First-principles data

[DFT-r2SCAN] Fr₂PdBr₆ (space group Fm3̄m), neutral vacancy on the bromine sublattice, 36-atom cell: total magnetic moment per cell = 1 Bohr magnetons, largest atomic spin magnetic moment = 0.454 Bohr magnetons
[DFT (LDA)] Y₆As₅Bi (space group C2/m), neutral oxygen interstitial, 36-atom cell, from the pure elements (remark: doubtful: it includes the strain energy of another functional's geometry): energy of formation = -2.36 eV
[SevenNet-0 (machine-learned potential)] Na₅PuO₆ (space group C2/m), substitutional fluorine impurity at the oxygen site (site 1 of 2), 1 in 18: substitution energy = -1.86 eV
[DFT-HSE06] RbNaCdO₂, (001)-oriented slab, about 7 Å thick (on the ordered crystal's own axes), with K for the outermost Rb: computed minimum direct band gap = 2.661 eV
[r2SCAN+SOC] CuIn2AsSe2 (space group I-4m2), Br substituting for Se, 1 in 10: substitution energy = 0.74 eV
[optPBE-vdW] Ca₂CuFeO₃S, (100)-oriented slab, about 8 Å thick: work function = 4.12 eV
[DFT-r2SCAN] HfMnAu₄ (space group P4/mmm) (remark: doubtful: it includes the strain energy of another functional's geometry): formation energy per atom = -0.45 eV/atom
[HSE06+D3(BJ)] PdNb₂S₄Se₂ (space group C2/m), substitutional aluminum impurity at the palladium site, 1 in 5: substitution energy = -0.39 eV
[DFT-r2SCAN] Rb4PtP2 (space group C2/m): mean atomic volume = 38.0 Å^3/atom
[DFT-PBEsol] U2RuGa8 (space group P4/mmm), In substituting for Ga (site 2 of 3), 6.25% In (remark: not the ground state; doubtful): total magnetic moment per cell = 6.709 Bohr magnetons
[DFT-HSE06] TiCoNi4Al4 (space group Cm), (010) surface, 8.1 Å film: computed band gap Eg = 0.00 eV
[DFT-HSE06] Ge₄SSe₃, substitutional tellurium impurity at the selenium site (site 1 of 2) in a sheet, 16.7% Te: EA = 3.11 eV
[DFT-r2SCAN] MgAl2O4 (space group Cmcm), Se substituting for Al, 1 in 12: computed occupied-unoccupied gap = 1.312 eV
[vdW-DF-C09] Ti₂Rh (001) (space group I4/mmm), 19.4 Å film: computed band gap Eg = 0.00 eV [observed: bulk Ti2Rh (phase not stated): band gap 0 eV (a metal, no gap)]
[DFT-r2SCAN] RbKAg2Te2 (space group P-3m1), Pb substituting for Ag, 1 in 8: unit-cell edge length a = 4.882 Å, lattice parameter c = 10.00 Å, average nearest-neighbor distance at the 3-coordinate dopant site = 3.076 Å, volume change per atom = 3.856 %
[PET-OMAD-S (machine-learned potential)] Y3Au2Zn (space group P4/mmm): formation energy per atom = -0.70 eV/atom